Calculated properties

Crystal & Symmetry & Method & Remark & Average volume per atom [Å3/atom] \\
\hline
orthorhombic TaO$_2$I & Cmcm, no. 63 & HSE06+D3 & - & 19.3 \\
cubic BaSrLaFeO$_6$ & F$\bar{4}$3m, no. 216 & MACE-MPA-0 (machine-learned potential) & not the ground state & 14.9 \\